DFT results

Formula & Space group & Theory & V/N [A^3/atom] \\
\hline
monoclinic PtOF$_2$ & C2/m, #12 & r2SCAN+rVV10 & 12.1 \\